DFT results

Formula & Symmetry & System & Method & Remark & Result \\
\hline
Ru(0001), with a quarter layer of O in hcp hollows (2×2) & - & C atom (bonded to 2 H, N and C; C-N 1.47 Å, C-C 1.52 Å; one of 2 alike) of intact adsorbed SiH2(NEt2)2, coverage 0.57 per nm² & PBEsol ΔSCF on r2SCAN+rVV10 geometries & not checked against measurements; partly dissociated, with a bond stretched by over 18%; at best metastable, as a reacted form is lower; a bond of the surface opens & core-level C 1s binding-energy shift (relative to C bonded to 2 H, N and C in gaseous SiH2(NEt2)2, after adding the adsorbate-free surface's work function) -0.45 eV \\
bare Rh(111) & - & band of the symmetric Hf-Cl stretch of Cl bonded to Hf and Rh (one mode per cell) at the reacting site after the step HfCl4 → HfCl3* + Cl*, 1.0 nm² cell & rev-vdW-DF2 & not checked against measurements; the product may have lower forms & infrared intensity (per cell, field normal to the surface) 2.4 km/mol \\
OH adsorbed on Si(111), with one OH on each top Si atom & - & 0.87 intact molecules per nm² & r2SCAN+rVV10 & an idealized termination; a bond of the surface opens & vacuum level shift on adsorption 0.21 eV; magnitude of the adsorbate's Hirshfeld spin moment 0.01 μB \\
wurtzite AlN with Sb on 4.17% of the cation sites & - & stress-free, one quasi-random Al46Sb2N48 cell, lowest unconstrained path found for polarization reversal in 48 formula units & r2SCAN+rVV10 & the saddle is unconfirmed & volume per cation site (at the transition state) 21.66 Å³; c/a ratio (at the transition state) 1.615; theoretical band gap (at the transition state) 2.18 eV \\
zircon (ZrSiO4) & - & point defect V_Si, total spin moment of 0 μB in the -2 charge state and 1 μB in the -3 charge state, with a metastable structure in the -2 charge state & HISS & one charge is never the lowest (negative U); a lower electronic state was found; one vibration describes it poorly; the carrier moves to other atoms on the way, and a lower barrier may exist; such barriers missed their lab check, and real ones can be far lower & classical capture barrier from the configuration-coordinate curves (electron capture at charge -2) 0.03 eV; Marcus capture barrier (electron capture at charge -2) 0.03 eV \\
amorphous Ga-Zn-O with Ga:Zn = 1:5 & - & O atom (bonded to 4 Zn; 2.67 Å from the defect) at an O vacancy holding one H (charge -1; as H on metal; the missing O was bonded to 1 Ga and 3 Zn; nearest metals Ga at 1.6 Å, Zn at 1.8 Å, Zn at 2.1 Å, Zn at 2.7 Å and Ga at 3.2 Å) & HSE06 on r2SCAN geometries & such values missed their lab check; a learned potential made the glass; metals trap two of the electrons, and in HSE06 such forms are almost never as stable as charge +1 & quadrupole coupling C_Q of ¹⁷O -3.05 MHz \\
amorphous In-Ga-O with In:Ga = 2:1 & - & In atom (bonded to 5 O at 2.03 to 2.18 Å), quenched structure 5, no defects & DFT-r2SCAN & such values missed their lab check, which had only other elements; a learned potential made the glass & quadrupole coupling C_Q of ¹¹⁵In -169 MHz; field-gradient asymmetry η 0.35 \\
MgO & Fm-3m & Li on Mg's site next to N on O's site, charge +3, Cs symmetry & HSE06 at r2SCAN's lattice & - & mean distance from N to 2 O neighbours (for the defect's N) 1.358 Å; mean distance from Li to 3 O neighbours (for the defect's Li) 1.844 Å \\
monoclinic HfO2 & P2_1/c & (Ta_Hf–H_i) defect complex, charge +1, spin 1/2, about C1 symmetry, nucleus: Hf with 7 O at 2.04 to 2.24 Å, 3.37 Å from the atom with the most spin & DFT-HSE06 & this charge is never the stable one & net spin on the atom (in its Voronoi cell) 0.010 electrons; net s spin on the atom (in its PAW sphere) 0.001 electrons; net d spin on the atom (in its PAW sphere) 0.009 electrons \\
clean Co(0001) surface & - & C atom (bonded to 3 C and Pt) of intact adsorbed Pt(MeCp)Me3, adsorption density 1.19 nm⁻² & PBEsol ΔSCF on r2SCAN+rVV10 geometries & not checked against measurements; at best metastable, as a reacted form is lower & core-level C 1s binding-energy shift (relative to C bonded to 3 C and Pt in gaseous Pt(MeCp)Me3, after adding the adsorbate-free surface's work function) -0.41 eV \\
wurtzite-phase AlN in which phosphorus occupies 4.17% of the anion positions & - & Al48P2N46 cell relaxed to zero stress, P reversal in 48 f.u., lowest-energy path obtained with no constraints imposed & DFT-PBEsol & not checked against measurements & switching barrier 91.4 meV per formula unit \\
reaction of HBr with Zn(OH)(H2O)2–TeH (model compound for ZnTe) that cleaves the Zn–Te linkage in aqueous solution & - & microsolvated by 3 additional H2O, c(preassociated etchant) = 1 mol/L, entering ligand first adds to the metal center & B3LYP-D4/C-PCM & this method missed its lab check; the metal has fewer neighbors than in many solids, so may react far more easily than its film; the metal may hold too few waters; ωB97M-V's barriers on metals are below measured ones & Gibbs energy rise at 25 °C (between the two points that set ωB97M-V's barrier) 59.7 kJ/mol \\
MoO2Br2 adsorbed on Si-terminated Mo3Si(110) precovered with 11.8 O per nm² & - & slab area 1.35 × 10⁻¹⁴ cm² per cell & RPBE//rev-vdW-DF2 & the same calculation in rev-vdW-DF2 missed its lab check on clean surfaces; the surface itself rearranges; the layer rearranges into a higher form than its reference, and a lower one may exist; it may split as it lands; the layer has a lower arrangement that the search missed & change in adsorption energy from the clean surface (positive if weaker) 1.44 eV \\
zinc blende GaN with Li on 8.33% of the cation sites and Si on 16.7% of the cation sites & - & stress-free, one quasi-random Ga36Si8Li4N48 cell & r2SCAN+rVV10 & - & volume per cation site 21.79 Å³ \\
SiHCl2 adsorbed on Co/Si-terminated CoSi(100) precovered with 1.9 (EtCp) per nm² & - & 1.56 nm² cell & rev-vdW-DF2 & this method missed its lab check on clean surfaces; the clean surface's cell may differ in width & change in adsorption energy from the clean surface (positive if weaker) 0.17 eV \\
tungsten (110) surface with a half-monolayer (2×1) oxygen overlayer in threefold hollow sites, after adsorption of 3.5 fluorine atoms per square nanometer & - & removal of one surface atom as W(g), periodic surface cell, 1.13 nm² in area & RPBE//r2SCAN+rVV10 & not checked against measurements; an upper bound & removal energy (at the easiest site found, with any ligands taken from the surface) 8.36 eV \\
inward migration of S at the NbSi2(10-12) surface with Si termination & - & starting at the energetically preferred surface site and ending at the preferred site in the first 2.15 Å below the surface, 1.0 S atoms/nm² & RPBE + harmonic transition-state theory on rescaled rev-vdW-DF2 geometries and vibrations & not checked against measurements; a lower route may have been missed; rough, as the saddle is mainly a motion of other atoms; the saddle leads to a state with a displaced host atom & log10 of the rate constant in s⁻¹ (200 °C) -43.7; log10 of the rate constant in s⁻¹ (300 °C) -33.8; log10 of the rate constant in s⁻¹ (400 °C) -26.9 \\
4H-SiC & P6_3mc & point defect Pt_i, 4H, q = 0 & DFT-r2SCAN & such values missed their lab check; the frozen core may make Si's shifts 10 to 20% too large & initial-state Si 2p binding-energy shift from the perfect crystal (one atom 3.2 Å from the defect's centre) 0.32 eV; initial-state Si 2p binding-energy shift from the perfect crystal (one atom 3.5 Å from the defect's centre) -0.44 eV \\
α-cristobalite SiO2(101) at a coverage of 4.9 NH2 nm⁻² & - & band of the Si-N stretch of NH2 bonded to Si (3 modes per cell) at the reacting site before the step N-H* + Hf(NEtMe)4 → N-Hf(NEtMe)3* + HNEtMe, computational cell 1.6 nm² in area & rev-vdW-DF2 & not checked against measurements; one of several forms of this termination & infrared intensity (per cell, field normal to the surface) 140 km/mol \\
vapor-phase ligand metathesis of InH(CH3)2 with SiH4 giving InH2(CH3) and SiH3CH3 & - & - & ωB97M-V//ωB97X-D3(BJ) & not checked against measurements & reaction enthalpy at 298 K -21.7 kJ/mol; Gibbs energy of reaction at 100 °C and 1 bar -25.1 kJ/mol; Gibbs energy of reaction at 200 °C and 1 bar -26.6 kJ/mol; Gibbs energy of reaction at 300 °C and 1 bar -28.1 kJ/mol; Gibbs energy of reaction at 400 °C and 1 bar -29.7 kJ/mol \\
zinc blende GaN co-doped with 12.5% Zn and 4.17% W on the cation sites & - & cell and ions relaxed to zero stress, single Ga40Zn6W2N48 SQS cell & HSE06 on r2SCAN+rVV10 geometries & this method missed its lab check & theoretical band gap (counting any defect levels) 1.85 eV \\
an O vacancy with added N near the interface of amorphous Al2O3 on amorphous InGaZnO4 & - & 6.6 Å into the amorphous InGaZnO4 from interface 2 & DFT-HSE06 & one site in one model; a lower structure may be missing; the defect moves or rebonds away from this site; includes a wider rearrangement of the stack; an unsure charge correction; not checked against measurements & passivation reaction energy (negative if exothermic) exchanging atoms with N2 molecules (Fermi level at mid-gap of amorphous InGaZnO4) -0.35 eV; passivation reaction energy (negative if exothermic) from NH3, releasing 3/2 H2 (Fermi level at mid-gap of amorphous InGaZnO4) 0.77 eV \\
amorphous In2O3 & - & O atom (bonded to 4 In; 3.72 Å from the defect) at interstitial H (charge -1; as H on metal; nearest metals In at 2.1 Å, In at 2.2 Å, In at 2.4 Å, In at 2.5 Å and In at 3.2 Å) & DFT-r2SCAN & such values missed their lab check; a learned potential made the glass; usually not the lowest form at this charge; includes a lasting rearrangement of the glass & quadrupole coupling C_Q of ¹⁷O -2.99 MHz; field-gradient asymmetry η 0.54 \\
amorphous In-Zn oxide (In:Zn = 1:2) & - & O atom (bonded to 4 Zn; 3.12 Å from the defect) at an O vacancy holding one H (charge -1; as H on metal; the missing O was bonded to 4 Zn; nearest metals Zn at 1.7 Å, Zn at 1.8 Å, Zn at 2.3 Å, Zn at 3.2 Å and Zn at 3.4 Å) & DFT-r2SCAN & such values missed their lab check; a learned potential made the glass; it may ionize in a larger cell; metals trap two of the electrons, and in HSE06 such forms are almost never as stable as charge +1; includes a lasting rearrangement of the glass & quadrupole coupling C_Q of ¹⁷O -2.13 MHz; field-gradient asymmetry η 0.35 \\